Calculated properties

DFT-r2SCAN run on wurtzite AlN (P63mc) finished: calculated widest gap near the Fermi level = 4.723 eV, calculated gap between filled and empty levels = 4.723 eV [measured: band gap 6.2 eV (wurtzite, 298 K)]
DFT (LDA) run on HfZrPdPtSi2 (Pmc21), (010) surface, 22.6 Å film finished: work function = 3.51 eV